We ran transition-state theory on HSE06-D3(BJ)//r2SCAN+rVV10 on the reaction O-Ta(NMe2)4* → O-TaH(NMe2)3* + MeN=CH2 (β-hydride elimination; following O-H* + Ta(NMe2)5 → O-Ta(NMe2)4* + HNMe2; the grafted Ta is bonded to one O of the surface) on hydroxylated α-cristobalite SiO2(101) (single silanols, 4.9 OH/nm²) (1.63 nm² surface cell) (remark: not checked against measurements; a lower path may exist; the products lie above the transition state; the saddle may be that of another motion) and found that its log10 of the rate constant of crossing the barrier in s⁻¹ (100 °C) is -11.1, its log10 of the rate constant of crossing the barrier in s⁻¹ (200 °C) is -6.0, its log10 of the rate constant of crossing the barrier in s⁻¹ (300 °C) is -2.6 and its log10 of the rate constant of crossing the barrier in s⁻¹ (400 °C) is -0.2.